DFT results

- MnCl2·2H2O [C2/m, #12]: r2SCAN+U+rVV10 (remark: has imaginary modes; without LO-TO splitting) top optical phonon 3600 cm⁻¹
- BaAg2SnTeSe3 [P1]: r2SCAN+rVV10 (remark: without LO-TO splitting) top optical phonon 235 cm⁻¹
- ZnScInTe3 [Cmcm]: r2SCAN+rVV10 (remark: without LO-TO splitting) top optical phonon 231 cm⁻¹
- LiAg2VO4 [I-4]: r2SCAN (remark: without LO-TO splitting) top optical phonon 810 cm⁻¹
- LiMgPdSn-type TiFeCoAl: r2SCAN (remark: without LO-TO splitting) top optical phonon 366 cm⁻¹
- LaGaO2S [P4mm, #99]: r2SCAN (remark: has imaginary modes; without LO-TO splitting) top optical phonon 477 cm⁻¹
- EuZnAsF [P4/nmm]: r2SCAN (remark: without LO-TO splitting) top optical phonon 289 cm⁻¹
- Al2TeSe4 [I4/m]: r2SCAN+rVV10 (remark: without LO-TO splitting) top optical phonon 418 cm⁻¹
- Y2CrSbO7 [Imma, #74]: r2SCAN+U (remark: without LO-TO splitting) top optical phonon 794 cm⁻¹
- Ba6Mg11F34 [P-1, #2]: r2SCAN (remark: without LO-TO splitting) top optical phonon 550 cm⁻¹
- Mg2VO3(PO4) [Cm]: r2SCAN (remark: without LO-TO splitting) top optical phonon 1079 cm⁻¹
- BaNiC2 [Amm2, #38]: r2SCAN (remark: without LO-TO splitting) top optical phonon 1526 cm⁻¹
- SnV3O8 [P1, #1]: r2SCAN+U (remark: without LO-TO splitting) top optical phonon 797 cm⁻¹
- Ba2SrSnSe4 [P2/m, #10]: r2SCAN+rVV10 (remark: has imaginary modes; without LO-TO splitting) top optical phonon 151 cm⁻¹
- ZnAlPSe [R3m, #160]: r2SCAN (remark: without LO-TO splitting) top optical phonon 437 cm⁻¹
- C14H14CdN4S2 [P21/c]: r2SCAN+rVV10 (remark: without LO-TO splitting) top optical phonon 3186 cm⁻¹